At the r2SCAN level, SrGa$_2$O(BO$_3$)$_2$ (R$\bar{3}$c) shows a theoretical band gap of 4.56 eV.

At the r²SCAN+rVV10 level, the (0001) surface plane of InSnS$_3$ (R$\bar{3}$) shows an ionisation energy of 6.04 eV.

At the r²SCAN+rVV10 level, ZnAlSbTe (Pmm2) shows a shear modulus G of 28 GPa and a Young's modulus E of 71 GPa.

At the r2SCAN level, Ca$_2$PbO$_4$ (Pbam) shows a net magnetization of 0.00 Bohr magnetons per atom.

At the r²SCAN+rVV10 level, BiZn$_2$VO$_6$ (P$\bar{1}$) shows a heat of formation of -1.96 eV per atom.

At the r2SCAN level, the (116) surface plane of ThCo$_2$Ge$_2$ (I4/mmm) shows a vacuum work function of 3.92 eV.

At the r2SCAN level, Li$_4$Ta$_3$NbO$_{12}$ (R3) shows a net magnetization of 0.00 Bohr magnetons per atom.

According to r2SCAN, CaNiIn$_4$ (Cmcm) has a density ρ of 6.90 g/cm³, an E$_{compound}$ − E$_{competing}$ phases of 14 meV per atom, a cohesive energy of 3.10 eV per atom and a D(E$_F$) of 0.33 per eV per atom.